Calculated properties

| Formula | Space group | System | Method | Remark | Result |
|---|---|---|---|---|---|
| diamond(111) with a full monolayer of H on the top C atoms, one each | - | etch step (*C)3CH + Br(g) → (*C)3C• + HBr(g) (Br• taking H), 0.88 nm² surface cell | r²SCAN+rVV10 | not checked against measurements; without the halogen atom's spin-orbit coupling | reaction energy ΔE = E(separated products) − E(separated reactants) 0.37 eV |
| amorphous In-Ga oxide (In:Ga = 1:5) | - | O atom (bonded to 3 Ga; 3.21 Å from the defect) at an O vacancy (charge 0; the missing O was bonded to 3 Ga; nearest metals Ga at 1.4 Å, Ga at 1.8 Å, Ga at 2.2 Å, Ga at 3.4 Å and Ga at 3.4 Å) | r²SCAN | not checked against measurements; a learned potential made the glass; with the core hole its sign may differ | initial-state O 1s binding energy relative to the average for oxygen in the defect-free film 0.04 eV; initial-state O 1s core-level binding energy shift relative to the same atom in the defect-free structure -0.09 eV |
| uncovered (111) face of aluminum | - | surface Al atom (bonded to 3 Al, and to 5 C and Pt of the adsorbate; 2.3 Å above the adsorbate-free surface's top heavy atom) beside reacted Pt(MeCp)Me3 (split into C3H9Pt (on Al) and C6H7 (on Al)), at a coverage of 0.91/nm² | r²SCAN on r²SCAN+rVV10 geometries | other products may be lower | ground-state Bader charge of Al 1.38 e; Bader charge on Al in the core-hole state, including the charge of the hole 0.52 e |
| GaN(10-10) (bare) | - | band of the Ga-N stretch of N bonded to three Ga and Hf (one mode per cell) at the reacting site after the step Hf(NMe2)4 → Hf(NMe2)3* + NMe2*, cell area 1.0 nm² | PBEsol | the product may have lower forms | band position (harmonic approximation) 519 cm-1 |
| diamond cubic Si | Fd-3m | Bi on Si's site next to Te on Si's site, charge 0, spin 1/2, about C3v symmetry, nucleus: Si with 4 Si at 2.36 Å, 4.48 Å from the atom with the most spin, mean of 3 alike, the higher in isotropic coupling's size of 2 such | DD-PBE0 on HSE06 geometries | probably depends on the cell's size | net unpaired spin inside the atomic Voronoi polyhedron 0.003 electrons |
| a-GaZnO (Ga:Zn = 5:1) | - | O atom (neighbours Ga at 1.89 Å (which has 4 O), Ga at 1.93 Å (4 O), Ga at 1.94 Å (4 O); 2.22 Å from the defect) at an O vacancy (charge +2; the missing O was bonded to 3 Ga; nearest metals Ga at 2.2 Å, Ga at 2.3 Å, Ga at 2.4 Å, Ga at 2.9 Å and Ga at 3.3 Å) | r²SCAN ΔSCF | not checked against measurements; a learned potential made the glass; without the cell's charged background, about 0.2 eV higher per unit of positive charge | E_B(O 1s) − ⟨E_B(O 1s, defect-free film)⟩ 1.06 eV |
| (0001)-oriented 4H-SiC with a single OH attached to every outermost silicon atom | - | C atom (bonded to 3 H and Al; one of 3 alike) of intact adsorbed AlMe3, at a coverage of 1.02/nm² | r²SCAN ΔSCF on r²SCAN+rVV10 geometries | not checked against measurements; an idealized termination | ΔE_B(C 1s) relative to gaseous Me3Al (reference C bound to 3 H and Al) -1.86 eV; initial-state shift ΔE_init(C 1s) relative to C bonded to 3 H and Al in a free AlMe3 molecule -0.72 eV; screening contribution to the C 1s CLS relative to gas-phase trimethylaluminum (C bonded to 3 H and Al) -1.14 eV |
| perovskite BaTiO3 with 4 Sr for Ba and 4 Zr for Ti in 8 formula units | - | one quasi-random cell, stress-free | r²SCAN+rVV10 | not checked against measurements | energy with respect to 0.5 BaTiO3 + 0.5 SrZrO3 in their perovskite phases 46.5 meV per formula unit |
| bare θ-TaN(0001), ending in Ta | - | F atom (in F4Mo; bonded to Mo, and to Ta of the surface; one of 2 alike) of reacted MoF6 (split into F4Mo (on Ta) and 2 × F (on Ta)), coverage 1.12 per nm² | r²SCAN ΔSCF on r²SCAN+rVV10 geometries | its lab check passed, but had no case like this; the surface is metastable, as it has a lower form; other products may be lower | F 1s BE (vs. E_F, one-point calibration to experiment) 685.00 eV |
| triclinic Ge4SeS3 | P-1 | Mg incorporated on the Ge sublattice, atomically ordered alloy, substitution at the 2i Wyckoff site, 3 neighbouring S atoms, average site–S distance 2.44 Å | HSE06 | - | only thermodynamically stable charge state 0.00 e |
| Y,Gd-codoped polar orthorhombic (Pca2_1) ZrO2 with Y on 3.12% and Gd on 3.12% of the cation sites and compensating vacancies on 1.56% of the O sites | - | σ = 0, single SQS configuration, Zr30YGdO63 | r²SCAN+rVV10 | - | mean q_B(Y) 2.25 e; mean q_B(Zr) 2.69 e; mean q_B(Gd) 2.18 e; mean q_B(O) -1.35 e |
| a-In–Ga–Zn–O with cation ratio In:Ga:Zn = 4:1:1 | - | Ga atom (bonded to 4 O; 2.71 Å from the defect) at an O vacancy with one H 4.1 Å away (charge -1; as H on metal; the missing O was bonded to 3 In and 1 Ga; the metals nearest to the vacant site are In at 1.6 Å, In at 1.7 Å, In at 2.5 Å, In at 3.3 Å and In at 3.4 Å) | HSE06 on r²SCAN geometries | such values missed their lab check; a learned potential made the glass; it may ionize in a larger cell; metals trap two of the electrons, and in HSE06 such forms are almost never as stable as charge +1 | ⁷¹Ga quadrupole coupling C_Q (eQV_zz/h) 22.8 MHz |
| m-ZrO2 | - | native O interstitial, total magnetic moment 0 μB for q = 0 and 1 μB for q = -1 | HISS | a lower electronic state was found; one charge is never the lowest (negative U); one vibration describes it poorly; from an extrapolated curve; such values missed their lab check | Huang–Rhys factor on the q = -1 potential energy surface, starting from the q = 0 structure 140 |
| the reaction NiCp2(g) + 5 H2(g) → Ni(s) + 5 C2H4(g) | - | - | optB88-vdW//rev-vdW-DF2 | this method missed its lab check, putting depositions too far uphill | electronic contribution to the reaction energy -1.29 eV; ΔG at 200 °C with each gas at 1 bar -0.68 eV; ΔG at 300 °C with each gas at 1 bar -0.70 eV; ΔG at 400 °C with each gas at 1 bar -0.70 eV |
| gaseous RhCp(C2H4)2 | - | name: (cyclopentadienyl)bis(ethylene)rhodium | G0W0@ωB97X-D3(BJ)//ωB97X-D3(BJ) | not checked against measurements | electron binding energy of occupied level 19, numbered downward from the highest with degenerate levels taken together 18.0 eV; electron binding energy of occupied level 20, numbered downward from the highest with degenerate levels taken together 18.8 eV; electron binding energy of occupied level 21, numbered downward from the highest with degenerate levels taken together 19.2 eV; electron binding energy of occupied level 22, numbered downward from the highest with degenerate levels taken together 22.6 eV; electron binding energy of occupied level 23, numbered downward from the highest with degenerate levels taken together 23.6 eV; electron binding energy of occupied level 24, numbered downward from the highest with degenerate levels taken together 27.0 eV |
| hydroxylated monoclinic HfO2(-111) surface (2.3 terminal OH/nm², 2.3 bridging OH/nm²) | - | F atom (bonded to Ti; accepting an H bond from O; one of 2 alike) of intact adsorbed TiF4, at a coverage of 0.76/nm² | r²SCAN ΔSCF on r²SCAN+rVV10 geometries | its lab check passed, but had no case like this | binding energy E_b of the fluorine 1s level with respect to the vacuum level of the surface without adsorbates (calibrated to one measured line) 689.79 eV |
| pristine (110) facet of AlAs | - | reaction GaCl3(g) → GaCl2* + Cl* (dissociative adsorption; GaCl2 goes to the As atom and Cl to the Al atom) at two bonded surface atoms (bare Al and bare As), 1.36 nm² supercell | HSE06-D3(BJ)//r²SCAN+rVV10 | its k-points omit Γ, so the gap may be too wide; the saddle may be that of another motion | calculated energy gap of the thin slab including surface states at the reaction's saddle point 2.27 eV |
| hexagonal MoC | P-6m2 | cleavage fracture on (11-20) planes, in the WC structure | r²SCAN | this method missed its lab check; leaves out plastic flow and lattice trapping | minimum Griffith mode-I fracture toughness over crack-front directions 2.03 MPa m^0.5; ideally brittle (Griffith) mode I toughness, maximised over crack front orientation 2.15 MPa m^0.5 |
| ZrHfO4 | Pc | Mg incorporated on the Hf sublattice next to Ta incorporated on the Hf sublattice, polar orthorhombic phase, Hf and Zr in alternate (001) planes, charge -1, atom: O with 1 Ta at 1.87 Å, 1 Zr at 2.22 Å and 1 Mg at 2.28 Å, 1.9 Å from the defect | HSE06 ΔSCF on r²SCAN geometries | such values missed their lab check | ΔE_B(O 1s) relative to the same site in the perfect lattice 0.09 eV; O 1s core-level binding energy shift relative to the average over O sites in the perfect crystal -0.15 eV |
| sapphire (Al2O3) | - | Si incorporated on the Al sublattice next to Zr incorporated on the Al sublattice, charge +1, spin 1/2, about C1 symmetry, nucleus: Al with 6 O at 1.83 to 2.03 Å, 3.53 Å from the atom with the most spin | HSE06 | this charge is never the stable one; the isotropic part lacks core polarization | a_iso(²⁷Al) 26.9 MHz; ²⁷Al anisotropic hyperfine constant b (A∥ = a + 2b) 1.33 MHz |
| amorphous In-Ga oxide (In:Ga = 2:1) | - | O vacancy holding two H (charge +2) | r²SCAN | not checked against measurements; a learned potential made the glass; with the core hole its sign may differ; some sites include a lasting rearrangement of the glass | 1σ of ΔE_B(O 1s, initial state) over 8 sites, each averaged over O within 4 Å of the defect except hydroxyl O, referenced to those atoms without the defect 0.03 eV |
| AlN(0001), with OH on three in four of the top Al atoms and H2O on the rest, after adsorbing 2.0 HF per nm² | - | 1.00 nm² cell | r²SCAN+rVV10 | a rebuilt layer, which a real surface needn't reach; the polar slab has an unscreened field; the starting surface has a lower form | mean Bader charge of added H bonded to 1 N 0.32 e; ⟨d(H–N)⟩ for added H bonded to 1 N 1.015 Å |
| tetragonal Al2Cu | I4/mcm | C16-type, sheared along [001] on the (110) plane, remaining stresses relaxed to zero | PBEsol | past the first instability in r2SCAN | true shear stress at a shear strain of 38.5% 9.30 GPa; true shear stress at a shear strain of 42% 8.88 GPa |
| amorphous InGaZnO4 | - | reaction Zn-O + CH3OH → Zn-OCH3 + H-O of one molecule with one Zn-O bond, at one 1.99 Å bond picked for a low product, with the attacked Zn bonded to 5 O, and the leaving O to 1 Ga, 2 Zn and 1 In at angles of 88°, 104° and 137° to the bond | PBE0-D3(BJ) on r²SCAN+rVV10 geometries | a learned potential made the glass | calculated gamma-point energy gap of the simulation cell before exposure to the molecule 3.34 eV |